Calculated properties

crystal	space group	system	method	remark	bond angle As-H-Mg [degrees]
zinc-blende GaAs	F-43m	Mg on Ga's site next to interstitial H, charge 0, Cs symmetry, atom: the defect's H, with 1 As and 1 Mg as neighbours	DFT-r2SCAN	the cell may be too small	146